Within r2SCAN+rVV10 on rescaled r2SCAN geometries, the point defect O_i in WN (Pm-3m, #221) (O on the N site with the host atom pushed off it, p(H2O) = p(H2) = 1 bar, assuming no compound formation) (remark: not checked against measurements; the lowest interstitial has a host atom off its site, which may take a high barrier to reach; in the undisturbed crystal it would dissolve less, bind to vacancies much more strongly and perhaps move faster; beyond the dilute limit, so only a formal value) is found to have a base-10 logarithm of the solid solubility of oxygen at 800 °C in atoms per matrix atom of -1.8.
Within DFT (r2SCAN), interstitial O in TaB2 (P6/mmm) (under 1 bar each of H2O and H2, if no compound forms) (remark: not checked against measurements; the real crystal is probably full of vacancies, unlike this ideal one) is found to have a base-10 logarithm of the solid solubility of oxygen at 100 °C in atoms per matrix atom of -54.0, a base-10 logarithm of the solid solubility of oxygen at 400 °C in atoms per matrix atom of -30.9 and a base-10 logarithm of the solid solubility of oxygen at 800 °C in atoms per matrix atom of -20.1.